Calculated properties

rev-vdW-DF2 predicts that C1 Pt1 Si1 Sn1 [P3m1] ((0001) biaxial strain, ε = -0.75%) has a density of states within about 0.2 eV of the Fermi level of 0.282 states/eV per atom, an energy relative to the unstrained cell of 1.132 meV/atom and a mean in-plane stress, positive in tension of -1.457 GPa. DFT-LDA predicts that C4 Co1 Sc3 [Immm] has a density of states within about 0.2 eV of the Fermi level of 0.381 states/eV per atom. DFT (PBEsol) gives Al1 Ga2 P2 Sb1 [P3m1] (same cell size and shape as Ga₂AlP₂As) a density of states within about 0.2 eV of the Fermi level of 0.065 states/eV per atom. DFT (PBEsol) predicts that Hf4 N5 Zr1 [R3̄m] (9 GPa) has a density of states within about 0.2 eV of the Fermi level of 0.292 states/eV per atom.